Calculated properties

Task: estimate the HSE06 hybrid DFT result for the neutral V<sub>Ba</sub> defect in BaRh<sub>2</sub>Zn<sub>2</sub> in I4/mmm (25-atom host supercell, chemical potentials taken from the elemental phases) (remark: doubtful: it includes the strain energy of another functional's geometry).
Answer: energy of formation 3.21 eV

Q: What does SOGGA give for the neutral N<sub>i</sub> defect in Ru<sub>2</sub>PtAl<sub>3</sub> in Cmmm (24-atom host supercell, chemical potentials taken from the elemental phases) (remark: doubtful: it includes the strain energy of another functional's geometry)?
A: The energy of formation is 1.31 eV.

Q: What does HSE06 hybrid DFT give for the neutral V<sub>S</sub> defect in hafnium(IV) sulfide in Fd-3m (S-rich limit, 24-atom supercell) (remark: doubtful: it includes the strain energy of another functional's geometry)?
A: The energy of formation is 4.06 eV.

Q: What does GGA-PBEsol give for the neutral As<sub>Rh</sub> defect in LaRhNiSnAs in P4/nmm (30-atom host supercell, chemical potentials taken from the elemental phases)?
A: The energy of formation is 0.73 eV.

Task: estimate the r2SCAN meta-GGA result for the neutral V<sub>Sc</sub> defect in ScGaAlN<sub>3</sub> in Cmc2<sub>1</sub> (24-atom host supercell, chemical potentials taken from the elemental phases).
Answer: energy of formation 9.29 eV

Q: What does MS-PBEl give for the neutral V<sub>Ta</sub> defect in KLi<sub>6</sub>TaO<sub>6</sub> in R-3m (56-atom host supercell, chemical potentials taken from the elemental phases) (remark: doubtful: it includes the strain energy of another functional's geometry)?
A: The energy of formation is 16.05 eV.

Q: What does r2SCAN meta-GGA give for a neutral Cr-on-Nb antisite in Nb2Cr3Si in P63/mmc (36-atom cell, from the pure elements)?
A: The energy of formation is 1.72 eV.

Task: estimate the rVV10 result for the neutral Ti<sub>i</sub> defect in ordered Hf<sub>0.75</sub>Ti<sub>0.25</sub>Se<sub>2</sub> in P-3m1 (36-atom host supercell, chemical potentials taken from the elemental phases).
Answer: energy of formation -0.56 eV